First-principles data

| formula | space group | theory | formation energy [eV/atom] | experimental value |
|---|---|---|---|---|
| NbPt2Al | Fm-3m | MS1 | -0.72 | - |
| TiB | I41/amd | optPBE-vdW | -0.80 | TiB (orthorhombic, Pnma): formation enthalpy = -0.8302 eV/atom (298 K) |